| Crystal | Symmetry | Case | Theory | Remark | Result |
|---|---|---|---|---|---|
| NbNi₄Rh | F-43m | substitutional Pd on the Rh site (Pd_Rh), 1 out of 4 | LDA | - | electronic density of states near the Fermi level (within about 0.4 eV) 1.145 states/eV per atom |
| BaNb₇O₉ | P4/mmm | substitutional Na on the Nb site (Na_Nb) (site 1 of 3), 1 out of 14 | r2SCAN | - | electronic density of states near the Fermi level (within about 0.4 eV) 0.206 states/eV per atom |
| Ni₂Si₃V | P-4m2 | - | MS-PBEl | - | electronic density of states near the Fermi level (within about 0.4 eV) 0.572 states/eV per atom |
| TaNbC2 | P-6m2 | Si substituting for C (next to 3 Nb and 2 Ta), 1 in 16 | mBEEF | doubtful | electronic density of states near the Fermi level (within about 0.4 eV) 0.365 states/eV per atom |
| LaPdTl | P31m | substitutional Ge on the Tl site (Ge_Tl), 1 out of 9 | HSE06 | - | electronic density of states near the Fermi level (within about 0.4 eV) 0.501 states/eV per atom |
| AgCuMg₃RhY₃ | P3 | neutral Mg vacancy defect (Vac_Mg), periodic cell with 27 atoms | r2SCAN | - | electronic density of states near the Fermi level (within about 0.4 eV) 0.719 states/eV per atom |
| La5Bi4Sb | Immm | - | vdW-DF-C09 | - | electronic density of states near the Fermi level (within about 0.4 eV) 0.218 states/eV per atom |
| tungsten diarsenide (WAs₂) | C2/m | - | HSE06 | - | electronic density of states near the Fermi level (within about 0.4 eV) 0.257 states/eV per atom |
| AlMoTaTi | P4mm | - | HISS | - | electronic density of states near the Fermi level (within about 0.4 eV) 0.359 states/eV per atom |
| RuRh4Al5 | P4/mmm | Ag substituting for Ru, 1 in 4 | SOGGA11 | - | electronic density of states near the Fermi level (within about 0.4 eV) 0.265 states/eV per atom |
| SrMg5In2 | Immm | Ge substituting for In, 1 in 6 | HSE06 | - | electronic density of states near the Fermi level (within about 0.4 eV) 0.312 states/eV per atom |
| Au₆GaMg₅ | C2/m | neutral Ga on the Mg site (Ga_Mg) (next to 8 Au, 2 Ga and 4 Mg), periodic cell with 24 atoms | PBEsol | doubtful | electronic density of states near the Fermi level (within about 0.4 eV) 0.329 states/eV per atom |
| CN₄Ta₅ | P-6m2 | - | N12 | - | electronic density of states near the Fermi level (within about 0.4 eV) 0.304 states/eV per atom; shear modulus (VRH average) 244.7 GPa; aggregate Young's modulus Y (VRH) 598.2 GPa; elastic modulus C11 669.3 GPa; elastic modulus C12 217.5 GPa; elastic modulus C13 149.0 GPa |
| CSb₂Ti₆ | P-62m | substitutional Cl on the C site (Cl_C), 1 out of 6 | r²SCAN+D3(BJ) | - | electronic density of states near the Fermi level (within about 0.4 eV) 0.839 states/eV per atom |
| uranium diantimonide (USb₂) | P4/nmm | substitutional Si on the Sb site (Si_Sb) (5-fold site), 1 out of 16 | r2SCAN | doubtful: the cells may be in different spin or electronic states, so their differences needn't come from the stated change | electronic density of states near the Fermi level (within about 0.4 eV) 0.924 states/eV per atom |
| Au₇Pd₃ | C2/m | - | AM05 | - | electronic density of states near the Fermi level (within about 0.4 eV) 0.421 states/eV per atom |
| Mo₃₁Sr | Fm-3m | - | rev-vdW-DF2 | - | electronic density of states near the Fermi level (within about 0.4 eV) 0.622 states/eV per atom |
| 4Ha-tantalum diselenide | - | substitutional Na on the Ta site (Na_Ta) (site 3 of 3), 1 out of 12 | BEEF-vdW | - | electronic density of states near the Fermi level (within about 0.4 eV) 0.586 states/eV per atom |
| chromium phosphide (CrP) | P-6m2 | - | PBEsol | - | electronic density of states near the Fermi level (within about 0.4 eV) 0.566 states/eV per atom |
| L12 FePd₃ | - | substitutional Au on the Fe site (Au_Fe), 1 out of 8 | HISS | doubtful: the cells may be in different spin or electronic states, so their differences needn't come from the stated change | electronic density of states near the Fermi level (within about 0.4 eV) 0.295 states/eV per atom; spin polarisation of the electronic states near the Fermi level -20.00 %; total spin moment ms of the cell 33.11 Bohr magnetons; highest spin magnetic moment among all atomic sites 3.881 Bohr magnetons |
| LaPt₈Sr₃ | Cm | neutral La on the Sr site (La_Sr) (next to 1 La, 12 Pt and 3 Sr), periodic cell with 36 atoms | r2SCAN | - | electronic density of states near the Fermi level (within about 0.4 eV) 0.569 states/eV per atom |
| Sc4Sb2AsTe | P2/m | - | LDA | - | electronic density of states near the Fermi level (within about 0.4 eV) 0.371 states/eV per atom |
| Al₄Au₂SiY | P4/nmm | neutral Al on the Au site (Al_Au) (8-fold site), periodic cell with 32 atoms | HSE06 | - | electronic density of states near the Fermi level (within about 0.4 eV) 0.195 states/eV per atom |
| Al₄Rh₃Ru | Pmmm | neutral Al vacancy defect (Vac_Al) (next to 6 Al, 6 Rh and 2 Ru), periodic cell with 32 atoms | HSE06 | - | electronic density of states near the Fermi level (within about 0.4 eV) 0.231 states/eV per atom |
| Ag₃Ba₂MgZn₄ | P-4m2 | neutral Ag interstitial (Agᵢ), periodic cell with 30 atoms | PBEsol | - | electronic density of states near the Fermi level (within about 0.4 eV) 0.538 states/eV per atom |
| Ir₄La₂Sb₃Sc | C222 | - | r²SCAN+rVV10 | - | electronic density of states near the Fermi level (within about 0.4 eV) 0.576 states/eV per atom |
| ordered Hf₀.₈₇₅Zr₀.₁₂₅N | P-1 | - | LDA | - | electronic density of states near the Fermi level (within about 0.4 eV) 0.307 states/eV per atom |
| La₂Pt₅Zn₅ | Pmmm | substitutional Fe on the Pt site (Fe_Pt) (next to 6 Zn), 1 out of 10 | r²SCAN+rVV10 | - | electronic density of states near the Fermi level (within about 0.4 eV) 0.483 states/eV per atom; spin polarisation of the electronic states near the Fermi level -8.34 %; total spin moment ms of the cell 3.04 Bohr magnetons; highest spin magnetic moment among all atomic sites 3.155 Bohr magnetons |
| LaRhSb₂ | C2/m | - | SCAN+rVV10 | - | electronic density of states near the Fermi level (within about 0.4 eV) 0.703 states/eV per atom |
| HfTa5W6 | C2/m | neutral O interstitial, 24-atom cell | HSE12s | - | electronic density of states near the Fermi level (within about 0.4 eV) 0.588 states/eV per atom |
| Ba₃Bi₄O₁₂ | Im-3 | neutral Ba vacancy defect (Vac_Ba), periodic cell with 38 atoms | HSE06 | - | electronic density of states near the Fermi level (within about 0.4 eV) 0.055 states/eV per atom |
| Mn₂Pd₅Sb | Pbam | neutral Sb vacancy defect (Vac_Sb), periodic cell with 32 atoms | r2SCAN | - | electronic density of states near the Fermi level (within about 0.4 eV) 0.291 states/eV per atom; total spin moment ms of the cell 0.000 Bohr magnetons; highest spin magnetic moment among all atomic sites 4.229 Bohr magnetons |